Computed values

- alpha-Al2O3 in R-3c, C on Al's site next to Zn on Al's site, charge -1, spin 1/2, about C1 symmetry, nucleus: O with 1 C at 1.36 Å, 1 Zn at 2.02 Å and 2 Al at 2.06 to 2.15 Å, 1.36 Å from the atom with the most spin: DFT-HSE06 Fermi contact hyperfine coupling a$_{iso}$ of ¹⁷O -16.4 MHz, ¹⁷O anisotropic hfi parameter (A∥ − a)/2 -14.4 MHz, ¹⁷O NQCC -9.12 MHz, EFG asymmetry parameter η 0.19, Voronoi atomic spin population ρ 0.072 electrons, PAW-sphere s spin population of the atom 0.002 electrons
- reaction Hf(CpH)(NH2)Cl* → Hf(NH2)Cl* + CpH* on Hf/N-terminated HfN(100): r2SCAN+rVV10//rev-vdW-DF2 (remark: this method puts whole depositions too far uphill) ΔE$_r$ (each adsorbed species calculated separately) 0.32 eV